Computed values

matlockite-type BiOCl by r2SCAN+rVV10 (on a learned potential's structures, which DFT didn't relax again where its forces were small, with any size correction from that potential's own relaxations) => activation energy for chlorine migration by the vacancy mechanism along the most favourable path 0.762 eV